Calculated properties

When an O vacancy with added H and F near the interface of amorphous SiO2 on amorphous InGaZnO4 (0.8 Å into the amorphous InGaZnO4 from interface 1) is calculated with r²SCAN (remark: one site in one model; this method missed its lab check), the O-H bond length (charge state +2) is 0.993 Å, the harmonic O-H stretch wavenumber (charge state +2) is 3247 cm-1, the anharmonic O-H stretch wavenumber (charge state +2) is 2937 cm-1, the harmonic O-D stretch wavenumber (charge state +2) is 2364 cm-1 and the anharmonic O-D stretch wavenumber (charge state +2) is 2202 cm-1.